Formula & System & Theory & Remark & Isotropic part of the ²⁹Si hyperfine tensor [MHz] & ²⁹Si anisotropic hyperfine parameter b (with A∥ = a + 2b) [MHz] \\
\hline
elemental silicon-I & pair made of a substitutional Au atom and a substitutional N atom, charge -1, spin 1/2, about Cs symmetry, nucleus: Si with 4 Si at 2.36 Å, 5.87 Å from the atom with the most spin, mean of 2 alike & PBEsol on HSE06 geometries & the isotropic part lacks core polarization & -8.34 & -1.99 \\